## W-on-Hf substitution near the interface between an amorphous HfO$_2$ overlayer and a WSe$_2$ monolayer, layer: amorphous HfO$_2$, distance from interface 1: 5.9 Å, bonded atoms: 7 O
HSE06+D3(BJ) results
remark: one site in one model; this method missed its lab check
isotropic 183W hyperfine parameter at the most spin-polarized atom in charge state 0: -130.9 MHz